{"formula": "3C-SiC", "case": "magnesium-on-carbon substitution, charge state +4, off-site Mg (interstitial–vacancy-like), free-carrier scattering neglected, defect concentration 1×10²⁰ cm⁻³, 300 K, RTA", "xc": "r2SCAN + T-matrix and Boltzmann transport", "remark": "this method missed its lab check on dopants that give free carriers; the defect's scattering is probably a little low; may not be converged in the phonon mesh", "frequency up to which the spectral thermal conductivity integrates to 50% of κ_lat [THz]": 1.9, "phonon mean free path (MFP) at which cumulative κ reaches 50% of the total [nm]": 3800}